Calculated properties

| Crystal | System | Theory | Remark | log10 of the reaction probability at 250 °C |
|---|---|---|---|---|
| amorphous Si3N4 with 4.3×10¹⁴ cm⁻² NH2 and 4.3×10¹⁴ cm⁻² NH | reaction N-H* + MoCl5 → N-MoCl4* + HCl, 1.16 nm² slab cell, gas phase at 10 Pa | transition-state theory on optB88-vdW//r2SCAN+rVV10 | r2SCAN+rVV10 missed its lab check on sticking probabilities; its edge-sharing tetrahedra may be unusually reactive; one patch of a glass that a learned potential made; the slab has a lower form | 0.0 |